First-principles data

compound  symmetry  case  method  remark  result
Ba1 Mg3 N4 Ti1  Cm  temperature: 300 K  DFT-r2SCAN  -  lattice thermal conductivity 8.2 W/(m K); isotopically pure lattice thermal conductivity 8.4 W/(m K); lattice thermal conductivity in 100 nm grains 5.3 W/(m K); lattice thermal diffusivity 3.6 mm²/s; isochoric heat capacity 2.27 MJ/(m³ K); heat capacity weighted anharmonic linewidth percent of frequency 1.2
Ir7 Ta1  Fm-3m  temperature: 600 K  DFT-r2SCAN  -  frequency below which heat is carried (50%) 103 cm-1; frequency below which heat is carried (90%) 142 cm-1
Ag1 Ba1 F6 Pd1  P1  -  DFT-r2SCAN  -  vibrational free energy (50 K) 39 meV/atom; vibrational free energy (100 K) 35 meV/atom; vibrational free energy (200 K) 17 meV/atom; vibrational free energy (298 K) -12 meV/atom; vibrational free energy (600 K) -139 meV/atom; vibrational free energy (1000 K) -367 meV/atom
trirutile CuTa2O6  -  -  DFT-r2SCAN  -  percent change of axes for 1 percent of volume (a) 0.39; percent change of axes for 1 percent of volume (c) 0.22
orthorhombic CsAlH4  -  hole transport  r²SCAN+SOC  The holes are so heavy that they may hop rather than move in bands, which the calculation assumes  Seebeck coefficient at 900 K (doping 1e+18 per cm³) 859 μV/K; Seebeck coefficient at 900 K (doping 1e+19 per cm³) 661 μV/K; Seebeck coefficient at 900 K (doping 1e+20 per cm³) 462 μV/K; Seebeck coefficient at 900 K (doping 1e+21 per cm³) 263 μV/K
Cu1 Dy1 S2  Pnma  -  DFT-r2SCAN  -  highest polar longitudinal frequency 369 cm-1
La4 O12 Zr3  P-1  electrons in the conduction band  HSE06+SOC  -  Seebeck coefficient at 900 K (doping 1e+18 per cm³) -716 μV/K; Seebeck coefficient at 900 K (doping 1e+19 per cm³) -518 μV/K; Seebeck coefficient at 900 K (doping 1e+20 per cm³) -320 μV/K; Seebeck coefficient at 900 K (doping 1e+21 per cm³) -126 μV/K
La2CuFeO6  C2/m  -  r²SCAN+U  without LO-TO splitting  highest zone-center phonon frequency 620 cm⁻¹
Ge1 Hg2 O4  Fddd  -  DFT-r2SCAN  -  highest polar longitudinal frequency 797 cm-1
O6 Sc1 Sn1 Ta1  P42nm  -  DFT-r2SCAN  -  largest longitudinal e 0.36 C/m²; largest longitudinal d 1.2 pC/N; largest shear d 2.3 pC/N; size of hydrostatic d 1.7 pC/N; largest longitudinal g 6.1 mV m/N; largest thickness coupling k2 0.2 %
Ni1 O6 Sc2 Ti1  R3  -  r²SCAN+U and HSE06  -  static dielectric constant 19.1
C3 Na4 O11 U1  Cc  -  DFT-r2SCAN  -  strongest infrared line 1576 cm-1; strongest infrared line's intensity 2156 km/mol; total infrared intensity 10048 km/mol; highest polar longitudinal frequency 1648 cm-1
Cr1 Er1 O4  I4122  -  r²SCAN+U  4f levels left out  energy above hull 0.0 meV/atom; density 6.12 g/cm³; net moment without 4f moments 1 μB per formula unit
Cu2SiSe3  Cc  at 300 K  DFT-r2SCAN  -  frequency below which heat is carried (50%) 28 cm-1; frequency below which heat is carried (90%) 52 cm-1
In2 S5 Zn2  P63mc  temperature: 300 K  r²SCAN+rVV10  -  lattice thermal conductivity 3.3 W/(m K); isotopically pure lattice thermal conductivity 3.4 W/(m K); lattice thermal conductivity in 100 nm grains 2.3 W/(m K); lattice thermal diffusivity 1.9 mm²/s; isochoric heat capacity 1.73 MJ/(m³ K); heat capacity weighted anharmonic linewidth percent of frequency 3.6
BaAg2Hg2O4  P4/nbm  -  DFT-r2SCAN  -  isochoric specific heat at 298 K 0.239 J/(g K)